Simulation summary

Calculations on orthorhombic ordered Zr0.5Ti0.5Si (Pmn2_1) (uniaxially strained by +3% along [100], zero transverse strain) with GGA-PBE yield a density of states within about 0.2 eV of the Fermi level of 0.307 states/eV per atom, an energy relative to the unstrained cell of 10.47 meV/atom and a uniaxial stress, positive in tension of 6.828 GPa.